{"formula": "monoclinic Li2BiSbO4", "sg": "P2/m", "xc": "r2SCAN+D3(BJ)", "cell volume per atom [Å³ per atom]": 13}